PET-MAD-S 1.6+D3(BJ) (machine-learned potential) run on BaPbF6 in R-3, rhombohedral finished: elastic constant C44 = 15.30 GPa, Poisson's ratio (Hill average) = 0.269, longitudinal speed of sound in a polycrystal = 3.480 km/s, transverse speed of sound in a polycrystal = 1.957 km/s, elastic Debye temperature = 263.7 K